Computed values

At the r2SCAN meta-GGA level, tetragonal CsMg4P3 in P4/mmm shows a bulk modulus of 33 GPa.

At the r2SCAN meta-GGA level, tetragonal Ca2N2Ru in I4/mmm shows a bulk modulus of 88 GPa.

At the r2SCAN+rVV10 level, tetragonal BNO2PtSr3 in P4/nmm shows a bulk modulus of 112 GPa.

According to r2SCAN meta-GGA, CsCl-type CaPd has a bulk modulus of 61 GPa.

According to r2SCAN meta-GGA, cubic LaMo4Na3O12 in Im-3 has a bulk modulus of 159 GPa.

At the r2SCAN meta-GGA level, Pd2AgAs6 in Pca21 shows a bulk modulus of 103 GPa.

In experiments on Ga2O3 (β, C2/m), the bulk modulus is 202 GPa. At the r2SCAN meta-GGA level, orthorhombic ε-Ga2O3 shows a bulk modulus of 201 GPa.

According to r2SCAN meta-GGA, trigonal As3Sc7Se in P3m1 has a bulk modulus of 65 GPa.